compound & case & method & remark & result \\
\hline
the reaction H2* → 2 H* on Mo(110) precovered with 8.0 H per nm² & 1.12 nm² cell & r2SCAN+rVV10//rev-vdW-DF2 & the same calculation in rev-vdW-DF2 missed its lab check on clean surfaces' barriers & reverse activation barrier from the separately adsorbed products 1.13 eV; energy of the transition state relative to the gas-phase reactant -0.37 eV; energy of the transition state less that on the clean surface, both relative to the gas 0.07 eV \\
CH$_2$C(C)CH* → CH$_2$CC* + CH* on CN-precovered Ru(0001) (3.9 CN/nm²) & surface cell area 1.02 nm² & rev-vdW-DF2 & this method missed its lab check on clean surfaces' barriers; the layer rearranges into a higher form than its reference, and a lower one may exist & reverse activation barrier from the separately adsorbed products 1.07 eV \\